First-principles data

Within DFT (PBEsol), rhombohedral BiAlO3 (space group R3c) (+2% biaxial strain in the (0001) plane) is found to have an out-of-plane strain ε⊥ for the (0001) orientation of -0.849 %.
Within DFT (PBEsol), hexagonal InGaO3 ((0001)-plane biaxial strain: +1%) is found to have an out-of-plane strain ε⊥ for the (0001) orientation of -0.971 %.
Within DFT (PBEsol), In5Sn (space group R32, #155) ((0001)-plane biaxial strain: -1%) is found to have an out-of-plane strain ε⊥ for the (0001) orientation of 1.212 %.
VMoN2 (space group P-3m1, #164) ((0001)-plane biaxial strain: +1.2%) was studied in DFT (PBEsol), where its out-of-plane strain ε⊥ for the (0001) orientation equals -0.552 %.
Within DFT (PBEsol), InGaP2 (space group P3m1) (+0.8% biaxial strain in the (0001) plane) is found to have an out-of-plane strain ε⊥ for the (0001) orientation of -0.368 %.
Within DFT (PBEsol), SrMn2As2 (space group P-3m1) (-1% biaxial strain in the (0001) plane) (remark: not the ground state) is found to have an out-of-plane strain ε⊥ for the (0001) orientation of 0.672 %.
VGe2Sb (space group R3m, #160) ((0001)-plane biaxial strain: -1.6%) was studied in DFT (PBEsol), where its out-of-plane strain ε⊥ for the (0001) orientation equals 1.358 %.
Within DFT (PBEsol), AgIn (space group P-6m2, #187) ((0001)-plane biaxial strain: +1.5%) is found to have an out-of-plane strain ε⊥ for the (0001) orientation of -1.125 %.
Ni6AuCu2Sn3 (space group P-3m1, #164) ((0001)-plane biaxial strain: -1%) was studied in DFT (PBEsol), where its out-of-plane strain ε⊥ for the (0001) orientation equals 0.797 %.
LaIr3 (space group R-3m, #166) ((0001)-plane biaxial strain: +0.8%) was studied in DFT (PBEsol), where its out-of-plane strain ε⊥ for the (0001) orientation equals -0.585 %.
Within DFT (PBEsol), Au4InAg (space group R3, #146) ((0001)-plane biaxial strain: -1%) is found to have an out-of-plane strain ε⊥ for the (0001) orientation of 1.098 %.
Zr2TiN3 (space group P-3m1) (-0.5% biaxial strain in the (0001) plane) was studied in DFT (PBEsol), where its out-of-plane strain ε⊥ for the (0001) orientation equals 0.436 %.
MoVSSe3 (space group P3m1, #156) ((0001)-plane biaxial strain: -2%) was studied in PBE+D3(BJ), where its out-of-plane strain ε⊥ for the (0001) orientation equals 1.067 %.
Within DFT (PBE), Ga7PAs6 (space group R3m, #160) ((0001)-plane biaxial strain: -1.2%) is found to have an out-of-plane strain ε⊥ for the (0001) orientation of 0.502 %.
EuPbSeTe (space group R3m, #160) ((0001)-plane biaxial strain: +1.5%) was studied in DFT (PBEsol), where its out-of-plane strain ε⊥ for the (0001) orientation equals -1.676 %.
Within DFT (PBEsol), Si2CGe (space group P3m1, #156) ((0001)-plane biaxial strain: -1%) is found to have an out-of-plane strain ε⊥ for the (0001) orientation of 0.806 %.
Within DFT-LDA, MgCd2Zn3O6 (space group P3m1) (+2% biaxial strain in the (0001) plane) is found to have an out-of-plane strain ε⊥ for the (0001) orientation of -2.089 %.
SiC4 (space group R3m, #160) ((0001)-plane biaxial strain: -2%) was studied in DFT (PBE), where its out-of-plane strain ε⊥ for the (0001) orientation equals 0.390 %.
Within DFT (PBEsol), LuInGa2O6 (space group R3, #146) ((0001)-plane biaxial strain: +0.8%) is found to have an out-of-plane strain ε⊥ for the (0001) orientation of -0.698 %.
Within DFT (PBEsol), Y2Sc2GaN5 (space group R3m, #160) ((0001)-plane biaxial strain: -1%) is found to have an out-of-plane strain ε⊥ for the (0001) orientation of 0.518 %.
Si3CSn2 (space group P3m1, #156) ((0001)-plane biaxial strain: +1.5%) was studied in DFT (r2SCAN), where its out-of-plane strain ε⊥ for the (0001) orientation equals -0.554 %.
Within PBE+D3(BJ), SbVS4 (space group P3m1, #156) ((0001)-plane biaxial strain: -1%) is found to have an out-of-plane strain ε⊥ for the (0001) orientation of 0.667 %.
Ge2TeSe (space group R3m) (-1% biaxial strain in the (0001) plane) was studied in DFT (PBEsol), where its out-of-plane strain ε⊥ for the (0001) orientation equals 1.045 %.
Within DFT (PBE), PbGe2Se3 (space group P-3m1, #164) ((0001)-plane biaxial strain: -0.8%) is found to have an out-of-plane strain ε⊥ for the (0001) orientation of 0.668 %.